Crystal & Symmetry & Case & Functional & Remark & Result \\
\hline
RbMgBO3 & P213 & - & DD-RSH-CAM with spin-orbit coupling & - & calculated energy band gap 8.94 eV \\
Mn31TcN32 & I4/mmm & - & r²SCAN & - & largest local moment 3.44 Bohr magnetons; net magnetization 0.03 T; absolute DOS spin polarization at E_F 3 %; energy by which FM order is favored over the best competing order -115.5 meV per magnetic atom \\
In₅Bi₂Te (indium bismuth telluride) & Cm, monoclinic & (201̄) slab & RPBE & relaxed again into space group Fmm2, with a volume 10% larger than its try's & CO adsorption energy using the revised PBE functional of Hammer, Hansen and Nørskov -0.02 eV; COOH adsorption energy using the revised PBE functional of Hammer, Hansen and Nørskov 0.05 eV; difference in adsorption energies ΔΔE_ads(CO − COOH) at the RPBE level -0.07 eV \\
intermetallic TiMo₄ & I4/m, tetragonal & - & r²SCAN & - & formation enthalpy -0.12 eV/atom \\
Sr₂Ge₂Bi & P4/mbm, tetragonal & - & r²SCAN & - & bulk modulus 45 GPa \\
HfS₃ (hafnium sulfide) & P2₁/m, monoclinic & - & r2SCAN+D4 & - & bulk modulus 41 GPa \\
Y₂Bi₂O (yttrium bismuth oxide) & C2/m, monoclinic & - & r2SCAN+rVV10 & - & bulk modulus 58 GPa \\
Ho₂InSe (holmium indium selenide) & P4/nmm, tetragonal & - & HSE06 & 4f levels left out & calculated energy band gap 0.00 eV \\
half-Heusler HfNiPb & - & - & r²SCAN & - & cell volume per atom 19.4 A^3/atom \\
intermetallic Mg₆Cu₂In & Immm, orthorhombic & - & LDA & - & cell volume per atom 18.8 A^3/atom \\
intermetallic Fe₂Co₂Al₇ & I4/mmm, tetragonal & - & a learned potential, on slabs that it relaxed and DFT didn't & - & area-weighted surface energy of the Wulff shape (MLIP-relaxed slabs, no DFT relaxation) 1.97 J m⁻²; relative area of the predominant {hkl} family on the equilibrium crystal shape (ECS), from MLIP-optimized slabs without DFT reoptimization 35 %; flatness of the equilibrium crystal shape from slabs relaxed with a machine-learning potential rather than DFT 1.155; elongation of the Wulff construction from slabs optimized with a machine learning interatomic potential but not with DFT 1; Wulff particle sphericity Ψ (surface slabs relaxed by a machine-learning force field, not DFT) 0.93 \\
Zr₇ReO₁₆ (zirconium rhenium oxide) & P1, triclinic & - & r²SCAN & - & magnetic moment 0.00 Bohr magnetons per atom \\